formula	functional	remark	specific resistance [fΩ m²]	mean electron reflection probability [%]	Landauer conductance per area [×10¹⁵ S/m²]
twin boundary in TaN (WC-type, twin plane (41-52))	LAK + Landauer transport	the same calculation in r2SCAN missed its lab check on pure metals' clean boundaries; a lower structure may exist; sensitive to the cell, as the crystal has few channels	102	73.9	0.007250